Calculated properties

the reaction Ru(cyclo[CH2CHCHCHCHCH])* → Ru* + cyclo[CH2CHCHCHCHCH]* on Ru(0001) precovered with 9.8 O per nm², 1.02 nm² cell
functional: harmonic transition-state theory on rev-vdW-DF2
remark: this method missed its lab check on clean surfaces' barriers; the barrier may be too high, as the path starts above the reactants' lowest state; the layer rearranges into a higher form than its reference, and a lower one may exist; DFT didn't follow the whole path
log10 of the forward rate constant in s⁻¹ at 200 °C: -17.6
log10 of the forward rate constant in s⁻¹ at 300 °C: -12.5
log10 of the forward rate constant in s⁻¹ at 400 °C: -9.0

elementary step SiCl4* + * → SiCl3* + Cl* on Mo(321)
functional: harmonic transition-state theory on r²SCAN+rVV10//rev-vdW-DF2
remark: the same calculation in rev-vdW-DF2 missed its lab check on barriers; further bonds break past the saddle
log10 of the forward rate constant in s⁻¹ at 200 °C: 12.1
log10 of the forward rate constant in s⁻¹ at 300 °C: 12.3
log10 of the forward rate constant in s⁻¹ at 400 °C: 12.4
300 °C reverse rate constant per site at unit coverages, log10(k/s⁻¹): -8.0
log10 of the reaction probability per gas-surface collision at 300 °C: 0.0